DFT results

V2O5 [Pnma], (103) face, terminated by 2 O (out of VO2) over O (out of VO2), O, O, V, V, VO (out of VO2), V (out of VO2) and 2 O, from the bulk band edges by r²SCAN+rVV10 -> E_vac − E_CBM 6.5 eV; vs measured: V2O5 (Pmmn): electron affinity 6.46 eV
Pt3Ge [I4/mcm], (110) face, terminated by a half layer of Pt over Pt by r²SCAN -> isotropic part of the surface stress tensor (positive for tension) 1.7 N/m
ordered Sr0.5Ca1.5Ge [Pmc2_1], calcium-on-strontium antisite defect, under the most favorable growth conditions for the defect by r²SCAN with HSE06 band edges -> E_form at the VBM (q = 0) -0.01 eV
Na4Pt3TiO8 [C2/m], interstitial hydrogen atom, under the most favorable growth conditions for the defect by r²SCAN with HSE06 band edges (remark: further charges may be stable) -> formation energy with the Fermi level at midgap 0.84 eV